Simulation summary

crystal, symmetry, functional, magnetization M [μ_B/atom]
Ba2Mg(BO3)2, R-3m, r²SCAN0, 0.0
Ta₂WRe, Fm-3m, r²SCAN, 0.0